At the optB86b-vdW on r2SCAN geometries level, Pt_N in WN (Pm-3m, no. 221) (remark: not checked against measurements) shows a dissolution energy of Pt with bulk Pt and N2 as reference states of 4.27 eV.
According to optB86b-vdW on r2SCAN geometries, Mn_Ti in Ti3SiC2 (P63/mmc, no. 194) (lowest-energy inequivalent site) (remark: not checked against measurements) has a Mn impurity formation energy, referenced to bulk Mn and bulk Ti of 1.85 eV.
At the PBEsol on rescaled r2SCAN geometries level, the V_Mo–B complex in Mo3Al (Pm-3n, no. 223) (B (neighbours: 11 Mo, 1 Al), one Al shifted to an Mo site, energy incl. vacancy formation, B referenced to its α-rhombohedral phase, removed Mo to the pure element) (remark: not checked against measurements) shows a solution energy without ZPE correction of 2.49 eV.
According to r²SCAN, Cu_Ta in Ta4N3 (I4/mmm, no. 139) (B1-derived structure with ordered vacancies, energetically preferred inequivalent site) (remark: not checked against measurements; the ideal crystal is unstable in this method) has a Cu impurity formation energy, referenced to bulk Cu and bulk Ta of 1.61 eV.
At the r²SCAN level, an extra antimony atom in amorphous hydrogenated silicon carbide (a-SiC:H) with H content of 42% (charge q = +1, E_F − E_VBM = E_g/2, mean of the per-cell minimum-energy sites) (remark: not checked against measurements; the glass is a bond-switching model; the glass settled further in some cells) shows a heat of solution relative to bulk Sb of 2.69 eV and a solution energy relative to an isolated Sb atom of 0.15 eV.
According to RPBE on r2SCAN geometries, Sn_i in IrSi (Pnma, no. 62) (remark: not checked against measurements; it pushes an atom of Si off its site) has a dissolution energy of Sn, referenced to bulk Sn of 2.74 eV.
According to optB86b-vdW on r2SCAN geometries, Al_i in Mo3Si (Pm-3n, no. 223) (remark: not checked against measurements; it pushes an atom of Si off its site) has a dissolution energy of Al, referenced to bulk Al of 5.72 eV.
According to r2SCAN+rVV10 on rescaled r2SCAN geometries, I_i in TiC (Fm-3m, no. 225) (most stable configuration, I on the site of a displaced C atom, 6 Ti and 13 C neighboring I, host C left off lattice positions, relative to I2 gas) (remark: not checked against measurements; the small cell strains the interstitial, raising its energy) has a solution energy without ZPE correction of 9.63 eV and a solution energy including r2SCAN zero-point energy of 9.67 eV.
At the PBEsol on r2SCAN geometries level, Zr_Ru in RuTi (Pm-3m, no. 221) (remark: not checked against measurements; may not be converged with the cell's size) shows a Zr impurity formation energy, referenced to bulk Zr and bulk Ru of 2.60 eV.
According to r²SCAN, Mg_Al in Ta2AlC (P63/mmc, no. 194) (remark: not checked against measurements) has a Mg impurity formation energy, referenced to bulk Mg and bulk Al of 0.91 eV.
At the RPBE on r2SCAN geometries level, a vanadium substitutional on aluminum in RhAl (Pm-3m, no. 221) (element-rich limits at μ_i = μ_i(pure element) or where a vacancy formation energy reaches zero, other compounds neglected) (remark: not checked against measurements) shows a V impurity formation energy in the Rh-rich limit, referenced to bulk V of -0.10 eV and a V impurity formation energy in the Al-rich limit, referenced to bulk V of 1.49 eV.
According to DD-PBE0 on r2SCAN geometries, one Sn atom inserted into an a-C:H network containing 36% hydrogen (charge q = +2, E_F − E_VBM = E_g/2, mean of the per-cell minimum-energy sites) (remark: not checked against measurements; the glass is a bond-switching model) has a solution energy relative to an isolated Sn atom of 2.38 eV.
At the DD-PBE0 on r2SCAN geometries level, an In atom dissolved interstitially in amorphous La2O3 (charge q = +2, E_F − E_VBM = E_g/2, mean of the per-cell minimum-energy sites) (remark: not checked against measurements; a learned potential made the glass; an electronic state is unsure; the glass settled further in some cells; this method may prefer other sites) shows a solution energy relative to an isolated In atom of -2.08 eV.
According to optB86b-vdW on r2SCAN geometries, Ag_C in MoC (P-6m2, no. 187) (remark: not checked against measurements) has a solution energy of Ag relative to bulk Ag and diamond of 8.68 eV.
At the RPBE on r2SCAN geometries level, Ag_i in TaN (P-62m, no. 189) (remark: not checked against measurements; may not be converged with the cell's size; it pushes an atom of N off its site) shows a dissolution energy of Ag, referenced to bulk Ag of 9.78 eV.
At the RPBE on r2SCAN geometries level, Pt on Mo's site in Mo2C (Pbcn) (remark: not checked against measurements) shows a Pt impurity formation energy, referenced to bulk Pt and bulk Mo of 1.56 eV.